First-principles data

trigonal ordered In0.5Al0.5Sb in P3m1 by r2SCAN (remark: without LO-TO splitting) → highest zone-center phonon 307 cm⁻¹